At the DFT (r2SCAN) level, a Ga atom (bonded to 4 O; to 5 O without the defect; 2.34 Å from the defect) at an O vacancy holding one H (charge +1; as H on metal; the missing O was bonded to 1 In and 3 Ga; nearest metals Ga at 1.6 Å, Ga at 2.3 Å, In at 2.4 Å, Ga at 2.5 Å and Ga at 3.1 Å) in amorphous oxide with a metal composition of In:Ga:Zn = 1:3:2 (remark: not checked against measurements; a learned potential made the glass; without the cell's charged background, about 0.2 eV higher per unit of positive charge; with the core hole its sign may differ) shows an initial-state ΔBE(Ga 1s) vs. the Ga mean in the defect-free film of 0.41 eV and an initial-state contribution to the Ga 1s binding energy shift, referenced to the same atom with no defect present of 0.21 eV. According to DFT (r2SCAN), a Ga atom (bonded to 6 O; 3.29 Å from the defect) at an O vacancy (charge 0; the missing O was bonded to 1 In and 2 Ga; nearest metals Ga at 1.6 Å, In at 1.6 Å, Ga at 2.7 Å, Ga at 3.0 Å and In at 3.2 Å) in amorphous In-Ga mixed oxide with a molar In-to-Ga ratio of 1:1 (remark: not checked against measurements; a learned potential made the glass; with the core hole its sign may differ) has an initial-state ΔBE(Ga 1s) vs. the Ga mean in the defect-free film of -0.11 eV and an initial-state contribution to the Ga 1s binding energy shift, referenced to the same atom with no defect present of -0.02 eV. According to DFT (r2SCAN), a Ga atom (bonded to 4 O; 3.02 Å from the defect) at an O vacancy holding one H (charge -1; as H on metal; the missing O was bonded to 1 In, 1 Ga and 1 Zn; nearest metals Zn at 1.9 Å, In at 2.2 Å, Ga at 2.4 Å, Ga at 3.0 Å and Ga at 3.4 Å) in amorphous oxide with a metal composition of In:Ga:Zn = 2:1:1 (remark: not checked against measurements; a learned potential made the glass; metals trap two of the electrons, and in HSE06 such forms are almost never as stable as charge +1; includes a lasting rearrangement of the glass; without the cell's charged background, about 0.2 eV higher per unit of positive charge; with the core hole its sign may differ) has an initial-state ΔBE(Ga 1s) vs. the Ga mean in the defect-free film of -0.03 eV and an initial-state contribution to the Ga 1s binding energy shift, referenced to the same atom with no defect present of -0.45 eV. At the DFT (r2SCAN) level, a Ga atom (bonded to 4 O; 3.36 Å from the defect) at interstitial H (charge -1; as H on metal; nearest metals Ga at 1.5 Å, Ga at 2.9 Å, Ga at 2.9 Å, Ga at 3.0 Å and Ga at 3.3 Å) in amorphous-phase Ga2O3 (remark: not checked against measurements; a learned potential made the glass; usually not the lowest form at this charge; without the cell's charged background, about 0.2 eV higher per unit of positive charge; with the core hole its sign may differ) shows an initial-state ΔBE(Ga 1s) vs. the Ga mean in the defect-free film of 0.12 eV and an initial-state contribution to the Ga 1s binding energy shift, referenced to the same atom with no defect present of -0.07 eV. According to DFT (r2SCAN), a Ga atom (bonded to 4 O; 3.74 Å from the defect) at interstitial H (charge -1; as a hydroxyl; nearest metals Zn at 2.3 Å, Ga at 2.5 Å, Ga at 2.5 Å, Zn at 2.6 Å and Zn at 2.8 Å) in amorphous oxide with a metal composition of In:Ga:Zn = 2:1:2 (remark: not checked against measurements; a learned potential made the glass; metals trap two of the electrons, and in HSE06 such forms are almost never as stable as charge +1; without the cell's charged background, about 0.2 eV higher per unit of positive charge; with the core hole its sign may differ) has an initial-state ΔBE(Ga 1s) vs. the Ga mean in the defect-free film of 0.15 eV and an initial-state contribution to the Ga 1s binding energy shift, referenced to the same atom with no defect present of 0.23 eV. At the DFT (r2SCAN) level, a Ga atom (bonded to 4 O; 3.74 Å from the defect) at an O vacancy (charge 0; the missing O was bonded to 4 In; nearest metals In at 1.6 Å, In at 2.0 Å, In at 2.2 Å, In at 2.6 Å and Ga at 3.7 Å) in amorphous oxide with a metal composition of In:Ga:Zn = 4:1:1 (remark: not checked against measurements; a learned potential made the glass; it may ionize in a larger cell; with the core hole its sign may differ) shows an initial-state ΔBE(Ga 1s) vs. the Ga mean in the defect-free film of 0.01 eV and an initial-state contribution to the Ga 1s binding energy shift, referenced to the same atom with no defect present of 0.13 eV. At the DFT (r2SCAN) level, a Ga atom (bonded to 4 O; to 5 O without the defect; 2.92 Å from the defect) at an O vacancy holding one H (charge -1; as H on metal; the missing O was bonded to 1 Ga and 3 Zn; nearest metals Zn at 1.8 Å, Zn at 1.9 Å, Zn at 2.0 Å, Ga at 3.0 Å and In at 3.3 Å) in amorphous InGaZnO4 (remark: not checked against measurements; a learned potential made the glass; it may ionize in a larger cell; metals trap two of the electrons, and in HSE06 such forms are almost never as stable as charge +1; without the cell's charged background, about 0.2 eV higher per unit of positive charge; with the core hole its sign may differ) shows an initial-state ΔBE(Ga 1s) vs. the Ga mean in the defect-free film of 0.00 eV and an initial-state contribution to the Ga 1s binding energy shift, referenced to the same atom with no defect present of -0.10 eV. According to DFT (r2SCAN), a Ga atom (bonded to 6 O; to 4 O without the defect; 2.44 Å from the defect) at interstitial H (charge -1; as a hydroxyl; nearest metals Ga at 2.4 Å, Ga at 2.4 Å, Ga at 2.5 Å, In at 2.7 Å and In at 2.9 Å) in amorphous oxide with a metal composition of In:Ga:Zn = 1:4:1 (remark: not checked against measurements; a learned potential made the glass; metals trap two of the electrons, and in HSE06 such forms are almost never as stable as charge +1; includes a lasting rearrangement of the glass; without the cell's charged background, about 0.2 eV higher per unit of positive charge; with the core hole its sign may differ) has an initial-state ΔBE(Ga 1s) vs. the Ga mean in the defect-free film of -0.11 eV and an initial-state contribution to the Ga 1s binding energy shift, referenced to the same atom with no defect present of -0.32 eV. According to DFT (r2SCAN), a Ga atom (neighbours O at 1.87, 1.91, 1.98, 1.99 and 2.02 Å; nearest metal Ga at 3.03 Å) in amorphous In-Ga mixed oxide with a molar In-to-Ga ratio of 3:1 (pristine, quenched model 1) (remark: not checked against measurements; a learned potential made the glass) has an initial-state ΔBE(Ga 1s) vs. the Ga mean in the defect-free film of -0.21 eV. According to DFT (r2SCAN), a Ga atom (bonded to 5 O; 3.39 Å from the defect) at interstitial H (charge -1; as a hydroxyl; nearest metals In at 2.6 Å, In at 2.8 Å, Ga at 2.9 Å, Ga at 3.0 Å and Ga at 3.4 Å) in amorphous In-Ga mixed oxide with a molar In-to-Ga ratio of 1:2 (remark: not checked against measurements; a learned potential made the glass; metals trap two of the electrons, and in HSE06 such forms are almost never as stable as charge +1; without the cell's charged background, about 0.2 eV higher per unit of positive charge; with the core hole its sign may differ) has an initial-state ΔBE(Ga 1s) vs. the Ga mean in the defect-free film of 0.16 eV and an initial-state contribution to the Ga 1s binding energy shift, referenced to the same atom with no defect present of 0.00 eV. According to DFT (r2SCAN), a Ga atom (bonded to 4 O; 2.40 Å from the defect) at interstitial H (charge +1; as a hydroxyl; nearest metals Ga at 2.4 Å, In at 2.5 Å, Ga at 2.7 Å, Ga at 2.8 Å and In at 3.2 Å) in amorphous oxide with a metal composition of In:Ga:Zn = 2:2:1 (remark: not checked against measurements; a learned potential made the glass; without the cell's charged background, about 0.2 eV higher per unit of positive charge; with the core hole its sign may differ) has an initial-state ΔBE(Ga 1s) vs. the Ga mean in the defect-free film of -0.09 eV and an initial-state contribution to the Ga 1s binding energy shift, referenced to the same atom with no defect present of 0.14 eV. According to DFT (r2SCAN), a Ga atom (bonded to 4 O; 3.68 Å from the defect) at an O vacancy holding one H (charge -1; as H on metal; the missing O was bonded to 2 In and 1 Ga; nearest metals Ga at 1.8 Å, In at 2.2 Å, In at 2.4 Å, Ga at 3.4 Å and Zn at 3.5 Å) in amorphous oxide with a metal composition of In:Ga:Zn = 3:1:2 (remark: not checked against measurements; a learned potential made the glass; it may ionize in a larger cell; metals trap two of the electrons, and in HSE06 such forms are almost never as stable as charge +1; without the cell's charged background, about 0.2 eV higher per unit of positive charge; with the core hole its sign may differ) has an initial-state ΔBE(Ga 1s) vs. the Ga mean in the defect-free film of -0.21 eV and an initial-state contribution to the Ga 1s binding energy shift, referenced to the same atom with no defect present of -0.38 eV. According to DFT (r2SCAN), a Ga atom (bonded to 4 O; 3.19 Å from the defect) at interstitial H (charge -1; as H on metal; nearest metals In at 1.8 Å, Ga at 2.2 Å, Ga at 2.7 Å, Zn at 3.1 Å and In at 3.1 Å) in amorphous oxide with a metal composition of In:Ga:Zn = 1:2:1 (remark: not checked against measurements; a learned potential made the glass; usually not the lowest form at this charge; without the cell's charged background, about 0.2 eV higher per unit of positive charge; with the core hole its sign may differ) has an initial-state ΔBE(Ga 1s) vs. the Ga mean in the defect-free film of 0.16 eV and an initial-state contribution to the Ga 1s binding energy shift, referenced to the same atom with no defect present of 0.06 eV. According to DFT (r2SCAN), a Ga atom (neighbours O at 1.84, 1.84, 1.86 and 1.87 Å; nearest metal Ga at 2.91 Å; 2.25 Å from the defect) at an O vacancy (charge +2; the missing O was bonded to 1 In and 2 Ga; nearest metals Ga at 2.2 Å, In at 2.3 Å, Ga at 2.4 Å, Ga at 3.4 Å and Zn at 3.5 Å) in amorphous In-Ga-Zn oxide (In:Ga:Zn = 2:3:1) (remark: not checked against measurements; a learned potential made the glass; without the cell's charged background, about 0.2 eV higher per unit of positive charge; with the core hole its sign may differ) has an initial-state ΔBE(Ga 1s) vs. the Ga mean in the defect-free film of 0.29 eV and an initial-state contribution to the Ga 1s binding energy shift, referenced to the same atom with no defect present of 0.76 eV. According to DFT (r2SCAN), a Ga atom (bonded to 4 O; 3.75 Å from the defect) at an O vacancy holding one H (charge -1; as H on metal; the missing O was bonded to 3 Ga; nearest metals Ga at 1.3 Å, Ga at 2.0 Å, Ga at 2.4 Å, Ga at 3.0 Å and Ga at 3.5 Å) in amorphous Ga-Zn mixed oxide with a molar Ga-to-Zn ratio of 5:1 (remark: not checked against measurements; a learned potential made the glass; metals trap two of the electrons, and in HSE06 such forms are almost never as stable as charge +1; without the cell's charged background, about 0.2 eV higher per unit of positive charge; with the core hole its sign may differ) has an initial-state ΔBE(Ga 1s) vs. the Ga mean in the defect-free film of -0.04 eV and an initial-state contribution to the Ga 1s binding energy shift, referenced to the same atom with no defect present of -0.17 eV. At the DFT (r2SCAN) level, a Ga atom (neighbours O at 1.84, 1.86, 1.86 and 1.89 Å; nearest metal Ga at 3.00 Å) in amorphous In-Ga mixed oxide with a molar In-to-Ga ratio of 1:5 (pristine, quenched model 2) (remark: not checked against measurements; a learned potential made the glass) shows an initial-state ΔBE(Ga 1s) vs. the Ga mean in the defect-free film of 0.14 eV. According to DFT (r2SCAN), a Ga atom (bonded to 4 O; 2.71 Å from the defect) at interstitial H (charge +1; as a hydroxyl; nearest metals Ga at 2.2 Å, Zn at 2.4 Å, Zn at 2.5 Å, Zn at 2.6 Å and Ga at 2.7 Å) in amorphous Ga-Zn oxide (Ga:Zn = 1:1) (remark: not checked against measurements; a learned potential made the glass; without the cell's charged background, about 0.2 eV higher per unit of positive charge; with the core hole its sign may differ) has an initial-state ΔBE(Ga 1s) vs. the Ga mean in the defect-free film of 0.21 eV and an initial-state contribution to the Ga 1s binding energy shift, referenced to the same atom with no defect present of 0.17 eV. At the DFT (r2SCAN) level, a Ga atom (bonded to 4 O; 3.12 Å from the defect) at an O vacancy holding two H (charge 0; as two H on metals; the missing O was bonded to 3 In; nearest metals In at 1.7 Å, In at 2.3 Å, In at 2.3 Å, In at 3.1 Å and In at 3.6 Å) in amorphous oxide with a metal composition of In:Ga:Zn = 10:1:1 (remark: not checked against measurements; a learned potential made the glass; with the core hole its sign may differ) shows an initial-state ΔBE(Ga 1s) vs. the Ga mean in the defect-free film of -0.19 eV and an initial-state contribution to the Ga 1s binding energy shift, referenced to the same atom with no defect present of 0.01 eV. According to DFT (r2SCAN), a Ga atom (neighbours O at 1.81, 1.85 and 1.89 Å; H at 1.61 Å; nearest metal Ga at 3.19 Å; 1.61 Å from the defect) at an O vacancy holding two H (charge +2; as one H on metal and a hydroxyl; the missing O was bonded to 2 In, 1 Ga and 1 Zn; nearest metals Ga at 1.9 Å, Zn at 2.4 Å, In at 2.7 Å, In at 3.0 Å and In at 3.7 Å) in amorphous oxide with a metal composition of In:Ga:Zn = 3:2:1 (remark: not checked against measurements; a learned potential made the glass; without the cell's charged background, about 0.2 eV higher per unit of positive charge; with the core hole its sign may differ) has an initial-state ΔBE(Ga 1s) vs. the Ga mean in the defect-free film of 0.38 eV and an initial-state contribution to the Ga 1s binding energy shift, referenced to the same atom with no defect present of 0.45 eV. At the DFT (r2SCAN) level, a Ga atom (bonded to 4 O; 3.00 Å from the defect) at interstitial H (charge -1; as a hydroxyl; nearest metals Zn at 2.4 Å, Ga at 2.6 Å, Ga at 2.7 Å, Zn at 3.0 Å and Ga at 3.0 Å) in amorphous oxide with a metal composition of In:Ga:Zn = 1:1:2 (remark: not checked against measurements; a learned potential made the glass; metals trap two of the electrons, and in HSE06 such forms are almost never as stable as charge +1; without the cell's charged background, about 0.2 eV higher per unit of positive charge; with the core hole its sign may differ) shows an initial-state ΔBE(Ga 1s) vs. the Ga mean in the defect-free film of 0.40 eV and an initial-state contribution to the Ga 1s binding energy shift, referenced to the same atom with no defect present of -0.40 eV. At the DFT (r2SCAN) level, a Ga atom (bonded to 4 O; 3.03 Å from the defect) at interstitial H (charge -1; as H on metal; nearest metals Ga at 1.6 Å, In at 2.4 Å, Zn at 2.9 Å, Ga at 2.9 Å and Ga at 3.0 Å) in amorphous oxide with a metal composition of In:Ga:Zn = 1:3:6 (remark: not checked against measurements; a learned potential made the glass; usually not the lowest form at this charge; without the cell's charged background, about 0.2 eV higher per unit of positive charge; with the core hole its sign may differ) shows an initial-state ΔBE(Ga 1s) vs. the Ga mean in the defect-free film of -0.12 eV and an initial-state contribution to the Ga 1s binding energy shift, referenced to the same atom with no defect present of -0.09 eV. At the DFT (r2SCAN) level, a Ga atom (neighbours O at 1.84, 1.84 and 1.87 Å; H at 1.61 Å; nearest metal Zn at 3.19 Å; 1.61 Å from the defect) at an O vacancy holding two H (charge 0; as two H on metals; the missing O was bonded to 2 Ga and 1 Zn; nearest metals Zn at 1.9 Å, Ga at 1.9 Å, Ga at 2.1 Å, Ga at 3.0 Å and Ga at 3.1 Å) in amorphous oxide with a metal composition of In:Ga:Zn = 1:1:4 (remark: not checked against measurements; a learned potential made the glass; includes a lasting rearrangement of the glass; with the core hole its sign may differ) shows an initial-state ΔBE(Ga 1s) vs. the Ga mean in the defect-free film of 0.02 eV and an initial-state contribution to the Ga 1s binding energy shift, referenced to the same atom with no defect present of 0.29 eV. At the DFT (r2SCAN) level, a Ga atom (bonded to 4 O; 2.89 Å from the defect) at interstitial H (charge -1; as a hydroxyl; nearest metals Zn at 2.3 Å, Zn at 2.4 Å, Ga at 2.5 Å, Ga at 2.6 Å and In at 2.6 Å) in amorphous In-Ga-Zn oxide (In:Ga:Zn = 3:1:1) (remark: not checked against measurements; a learned potential made the glass; it may ionize in a larger cell; metals trap two of the electrons, and in HSE06 such forms are almost never as stable as charge +1; without the cell's charged background, about 0.2 eV higher per unit of positive charge; with the core hole its sign may differ) shows an initial-state ΔBE(Ga 1s) vs. the Ga mean in the defect-free film of 0.09 eV and an initial-state contribution to the Ga 1s binding energy shift, referenced to the same atom with no defect present of -0.06 eV. At the DFT (r2SCAN) level, a Ga atom (with a share of the trapped electrons; neighbours O at 1.93, 1.95, 2.05 and 2.12 Å; nearest metal Zn at 2.66 Å; 1.61 Å from the defect) at an O vacancy (charge 0; the missing O was bonded to 1 Ga and 2 Zn; nearest metals Ga at 1.6 Å, Zn at 1.7 Å, Zn at 1.7 Å, Zn at 3.0 Å and Zn at 3.2 Å) in amorphous oxide with a metal composition of In:Ga:Zn = 5:1:3 (remark: not checked against measurements; a learned potential made the glass; with the core hole its sign may differ) shows an initial-state ΔBE(Ga 1s) vs. the Ga mean in the defect-free film of 0.55 eV and an initial-state contribution to the Ga 1s binding energy shift, referenced to the same atom with no defect present of 0.31 eV.